Computed values

EuPd2Pt2Ag [Imm2]; SevenNet-0 (machine-learned potential); Voigt–Reuss–Hill shear modulus 42.53 GPa; Hill-averaged Young's modulus 115.1 GPa; Poisson's ratio (Voigt–Reuss–Hill average) 0.354; polycrystalline longitudinal sound velocity 3.822 km s⁻¹; isotropic aggregate V$_{S}$ 1.819 km s⁻¹; elastic Debye temperature θ$_{D}$ 230.0 K
HfSe3 [P21/m], -1.5% biaxial strain in the (001) plane, other dimensions held; rVV10 (remark: without LO-TO splitting); highest optical phonon frequency at Γ 250 cm-1; vs expt.: unstrained HfSe3 (P21/m): highest zone-centre phonon 295 cm⁻¹ (298 K, Ag mode, Raman)
RbTlO$_{2}$ [R$\bar{3}$m], same cell size and shape as RbLaO$_{2}$; optB88-vdW (remark: doubtful); hole effective mass m$_{h}$* harmonically averaged over directions 1.846 m₀
CaPtNiSi$_{2}$ [I$\bar{4}$m2]; optB88-vdW+SOC; mean density of states in a window of roughly ±0.2 eV centred on E$_{F}$ 0.570 states/eV per atom
HfW2TiSi4 [Pm]; MACE-MPA-0 (machine-learned potential) (remark: doubtful: it relaxed to a cell whose proportions differ from the given one's by over 8%; without LO-TO splitting); highest optical phonon frequency at Γ 398 cm-1
SiCl$_{3}$ [R$\bar{3}$], at 6 GPa; optPBE-vdW; minimum optical phonon frequency ω$_{min}$ at the Γ point (imaginary modes negative) 61.32 cm-1
Nb$_{4}$Mo$_{3}$Ru [Pmmm]; OFR2; theoretical VBM–CBM gap 0.00 eV
BaPtZn$_{2}$Si [I4mm]; HSEsol; theoretical VBM–CBM gap 0.00 eV
LaBiO2Se [P21/m], -3% uniaxial strain along [001]; r2SCAN meta-GGA (remark: without LO-TO splitting); highest optical phonon frequency at Γ 441 cm-1
ScRhH$_{6}$ [R$\bar{3}$m]; DFT (PBEsol) (remark: without LO-TO splitting); highest optical phonon frequency at Γ 1995 cm-1
Pd2AgCu3 [P4/mmm]; DFT (PBEsol); stiffness matrix element C33 192.0 GPa; stiffness matrix element C44 104.1 GPa; Poisson's ratio (Voigt–Reuss–Hill average) 0.371
Ga$_{3}$Al$_{2}$AsSb$_{4}$ [Imm2], uniaxial strain ε = -1.5% along [010]; r2SCAN meta-GGA; strain-induced change in total energy 1.840 meV atom⁻¹; tension-positive uniaxial stress -1.428 GPa